First-principles data

With r2SCAN+rVV10, we obtain for EuTe in Pm-3m a solar absorptivity of the opaque material of 74 %, a visible light transmittance of a 10 nm film of 55 % and a mean imaginary dielectric constant ε₂ due to interband transitions at wavelengths of 800 to 2500 nm of 5.1.
With r2SCAN+rVV10, we obtain for UCsSeS in R3m an imaginary part of the dielectric constant due to interband transitions at 3 eV of 0.43 and an imaginary part of the dielectric constant due to interband transitions at 5 eV of 4.8.